DFT results

| formula | space group | method | result |
|---|---|---|---|
| Al2CuPd3 | P4/mmm | r2SCAN | absorption of a small sphere in water (400 to 700 nm) 30 μm²/μm³; absorption of a small sphere in water (700 to 1350 nm) 4.4 μm²/μm³ |
| Cu2GaZn2 | C2/m | r2SCAN | unscreened plasma energy of free electrons 8.55 eV; least unscreened plasma energy over polarisations 8.06 eV; lowest plasmon 14.28 eV; plasmonic quality −ε1/ε2 at 633 nm 0.93; sunlight absorbed by an opaque piece 22 %; daylight through a 10 nm film 19 % |
| Tl2ZnGeS4 | I-42m | r2SCAN+rVV10 shifted to the HSE06 gap | refractive index at long wavelengths 2.73; electronic permittivity 7.43; refractive index at 589 nm 3.02; birefringence at long wavelengths 0.229; birefringence at 589 nm 0.282; onset of direct absorption at 1 per μm 2.45 eV |
| C14H20CoCuN4O12 | P-1 | r2SCAN+rVV10 | volume 9 Å³/atom |
| Ba2AgAl3 | Cm | r2SCAN | elastic constant (C46) 5.1 GPa |
| CaLi2NpTe4 | P2/m | HSE06 | calculated band gap 1.1 eV |
| AtMnSe | Pmmn | r2SCAN+rVV10 | nearest neighbours (Mn–Se) 2.56 Å; nearest neighbours (Mn–At) 2.85 Å |
| Cs2Cu2HfSe4 | C222 | r2SCAN + SOC | valence spin splitting 33 meV; conduction spin splitting 0.00 meV; conduction spin splitting coefficient α 0.10 eV Å |
| V3WMo | C2/m | r2SCAN | plasma frequency 5.35 eV; rms Fermi velocity 3.86 ×10⁵ m/s; resistivity times mean free path 7.42 ×10⁻¹⁶ Ω m²; lowest plasma frequency 5.03 eV; highest plasma frequency 5.72 eV; resistivity times mean free path along best axis 6.71 ×10⁻¹⁶ Ω m² |
| BPdTi | Cmcm | r2SCAN | nearest neighbours (B–B) 1.75 Å; nearest neighbours (Ti–B) 2.34 Å; nearest neighbours (Pd–B) 2.36 Å |
| Ca2Pd3Si2 | C2/m | r2SCAN | volume 19 Å³/atom |
| B2Ni5O10V | Pmc21 | r2SCAN+U | states at the Fermi level 0.16 per eV per atom |